Simulation summary

| Formula | Symmetry | Method | Enthalpy of formation [eV per atom] |
|---|---|---|---|
| orthorhombic MgInSiN3 | C2221 | DFT-r2SCAN | -0.87 |